Calculated properties

| compound | symmetry | theory | result |
|---|---|---|---|
| YCrO3 | C2/c | r²SCAN+U | electron density-of-states effective mass 0.85 m₀; effective density of states for electrons at T = 300 K 2e+19 cm^-3; gap to the next-higher conduction band in the same spin channel 0.27 eV; energy separation to the opposite-spin conduction band minimum 0.06 eV; mh* 4.5 m₀; hole density-of-states effective mass 3.7 m₀ |
| CrGeS3 | R-3 | r²SCAN+rVV10 | electron density-of-states effective mass 8.1 m₀; effective density of states for electrons at T = 300 K 5.8e+20 cm^-3; gap to the next-higher conduction band in the same spin channel 0.08 eV; mh* 7.5 m₀; hole density-of-states effective mass 19 m₀; effective density of states at the valence band edge at 300 K 2.1e+21 cm^-3 |
| La2BiInO7 | Imma | DFT-r2SCAN | electron density-of-states effective mass 0.45 m₀; effective density of states for electrons at T = 300 K 7.5e+18 cm^-3; E_CB2 − E_CB1 1.61 eV; mh* 1.4 m₀; hole density-of-states effective mass 1.6 m₀; effective density of states at the valence band edge at 300 K 5e+19 cm^-3 |
| RbSrHgBi | No. 216 | r²SCAN+rVV10 | electron density-of-states effective mass 1.5 m₀; effective density of states for electrons at T = 300 K 4.6e+19 cm^-3; E_CB2 − E_CB1 0.96 eV; mh* 0.42 m₀; hole density-of-states effective mass 2.5 m₀; effective density of states at the valence band edge at 300 K 1e+20 cm^-3 |
| CuHgMnSnSe4 | No. 82 | r²SCAN+rVV10 | electron density-of-states effective mass 2.2 m₀; effective density of states for electrons at T = 300 K 8.4e+19 cm^-3; gap to the next-higher conduction band in the same spin channel 0.77 eV; mh* 0.57 m₀; hole density-of-states effective mass 2.0 m₀; effective density of states at the valence band edge at 300 K 6.9e+19 cm^-3 |
| Rb2HfBr2Cl4 | No. 139 | r²SCAN+rVV10 | electron density-of-states effective mass 5.4 m₀; effective density of states for electrons at T = 300 K 3.1e+20 cm^-3; E_CB2 − E_CB1 0.00 eV; mh* 1.6 m₀; hole density-of-states effective mass 4.1 m₀; effective density of states at the valence band edge at 300 K 2.1e+20 cm^-3 |
| ZnReF6 | R-3 | DFT-r2SCAN | electron density-of-states effective mass 9.1 m₀; effective density of states for electrons at T = 300 K 6.8e+20 cm^-3; gap to the next-higher conduction band in the same spin channel 0.03 eV; mh* 32 m₀; hole density-of-states effective mass 20 m₀; effective density of states at the valence band edge at 300 K 2.2e+21 cm^-3 |
| Cs3NbH8 | Cm | DFT-r2SCAN | electron density-of-states effective mass 1.5 m₀; effective density of states for electrons at T = 300 K 4.4e+19 cm^-3; E_CB2 − E_CB1 1.97 eV; mh* 7.1 m₀; hole density-of-states effective mass 10 m₀; effective density of states at the valence band edge at 300 K 7.9e+20 cm^-3 |
| Tl2InGaSe4 | No. 82 | r²SCAN+rVV10 | electron density-of-states effective mass 2.2 m₀; effective density of states for electrons at T = 300 K 8.2e+19 cm^-3; E_CB2 − E_CB1 0.37 eV; mh* 0.77 m₀; hole density-of-states effective mass 1.2 m₀; effective density of states at the valence band edge at 300 K 3.5e+19 cm^-3 |
| Tb3CrSe6 | Pnnm | DFT-r2SCAN | electron density-of-states effective mass 0.26 m₀; effective density of states for electrons at T = 300 K 3.4e+18 cm^-3; gap to the next-higher conduction band in the same spin channel 0.26 eV; energy separation to the opposite-spin conduction band minimum 0.25 eV; mh* 0.51 m₀; hole density-of-states effective mass 0.44 m₀ |
| Co(N2H5)2(SO4)2 | P-1 | r²SCAN+U+rVV10 | electron density-of-states effective mass 30 m₀; effective density of states for electrons at T = 300 K 4.1e+21 cm^-3; gap to the next-higher conduction band in the same spin channel 0.91 eV; mh* 5.0 m₀; hole density-of-states effective mass 4.8 m₀; effective density of states at the valence band edge at 300 K 2.6e+20 cm^-3 |
| rhodochrosite (MnCO3) | R-3c | r²SCAN+U | electron density-of-states effective mass 1.8 m₀; effective density of states for electrons at T = 300 K 5.8e+19 cm^-3; gap to the next-higher conduction band in the same spin channel 0.22 eV; mh* 3.8 m₀; hole density-of-states effective mass 8.3 m₀; effective density of states at the valence band edge at 300 K 6e+20 cm^-3 |
| Ba2AmTaO6 | No. 12 | DFT-r2SCAN | electron density-of-states effective mass 4.2 m₀; effective density of states for electrons at T = 300 K 2.2e+20 cm^-3; gap to the next-higher conduction band in the same spin channel 1.53 eV; energy separation to the opposite-spin conduction band minimum 1.45 eV; mh* 3.7 m₀; hole density-of-states effective mass 4.5 m₀ |
| FrCuNpTe3 | No. 63 | r²SCAN+rVV10 | electron density-of-states effective mass 4.6 m₀; effective density of states for electrons at T = 300 K 2.5e+20 cm^-3; gap to the next-higher conduction band in the same spin channel 0.02 eV; mh* 1.8 m₀; hole density-of-states effective mass 2.9 m₀; effective density of states at the valence band edge at 300 K 1.3e+20 cm^-3 |
| C7H12AgN5S3 | P-1 | r²SCAN+rVV10 | electron density-of-states effective mass 3.8 m₀; effective density of states for electrons at T = 300 K 1.8e+20 cm^-3; E_CB2 − E_CB1 0.12 eV; mh* 5.0 m₀; hole density-of-states effective mass 5.3 m₀; effective density of states at the valence band edge at 300 K 3.1e+20 cm^-3 |
| AcSI | No. 166 | r²SCAN+rVV10 | electron density-of-states effective mass 3.6 m₀; effective density of states for electrons at T = 300 K 1.7e+20 cm^-3; E_CB2 − E_CB1 0.95 eV; mh* 1.4 m₀; hole density-of-states effective mass 1.4 m₀; effective density of states at the valence band edge at 300 K 4.3e+19 cm^-3 |
| C9H14O5 | No. 4 | r²SCAN+rVV10 | electron density-of-states effective mass 16 m₀; effective density of states for electrons at T = 300 K 1.6e+21 cm^-3; E_CB2 − E_CB1 0.00 eV; mh* 3.7 m₀; hole density-of-states effective mass 12 m₀; effective density of states at the valence band edge at 300 K 1e+21 cm^-3 |
| La2InRhO6 | No. 14 | DFT-r2SCAN | electron density-of-states effective mass 2.9 m₀; effective density of states for electrons at T = 300 K 1.3e+20 cm^-3; E_CB2 − E_CB1 0.00 eV; mh* 2.5 m₀; hole density-of-states effective mass 3.9 m₀; effective density of states at the valence band edge at 300 K 1.9e+20 cm^-3 |
| Na2PmHoSe4 | P2/m | r²SCAN+rVV10 | electron density-of-states effective mass 0.92 m₀; effective density of states for electrons at T = 300 K 2.2e+19 cm^-3; E_CB2 − E_CB1 0.03 eV; mh* 0.84 m₀; hole density-of-states effective mass 1.5 m₀; effective density of states at the valence band edge at 300 K 4.8e+19 cm^-3 |
| CaGeP2 | No. 15 | DFT-r2SCAN | electron density-of-states effective mass 1.1 m₀; effective density of states for electrons at T = 300 K 2.8e+19 cm^-3; E_CB2 − E_CB1 0.00 eV; mh* 1.7 m₀; hole density-of-states effective mass 3.2 m₀; effective density of states at the valence band edge at 300 K 1.4e+20 cm^-3 |
| C24H20BNa | No. 121 | r²SCAN+rVV10 | electron density-of-states effective mass 3.9 m₀; effective density of states for electrons at T = 300 K 1.9e+20 cm^-3; E_CB2 − E_CB1 0.05 eV; mh* 4.3 m₀; hole density-of-states effective mass 10 m₀; effective density of states at the valence band edge at 300 K 8.5e+20 cm^-3 |
| RaPb2(CO3)2F2 | No. 166 | r²SCAN+rVV10 | electron density-of-states effective mass 4.1 m₀; effective density of states for electrons at T = 300 K 2.1e+20 cm^-3; E_CB2 − E_CB1 0.63 eV; mh* 1.3 m₀; hole density-of-states effective mass 12 m₀; effective density of states at the valence band edge at 300 K 9.9e+20 cm^-3 |
| Lu(CH3ON)2(HCO2)3 | No. 5 | DFT-r2SCAN | electron density-of-states effective mass 14 m₀; effective density of states for electrons at T = 300 K 1.3e+21 cm^-3; E_CB2 − E_CB1 0.11 eV; mh* 4.0 m₀; hole density-of-states effective mass 4.3 m₀; effective density of states at the valence band edge at 300 K 2.3e+20 cm^-3 |
| Sr3Ce2ZrP6 | No. 12 | r²SCAN+rVV10 | electron density-of-states effective mass 2.1 m₀; effective density of states for electrons at T = 300 K 7.6e+19 cm^-3; E_CB2 − E_CB1 0.02 eV; mh* 0.90 m₀; hole density-of-states effective mass 1.5 m₀; effective density of states at the valence band edge at 300 K 4.7e+19 cm^-3 |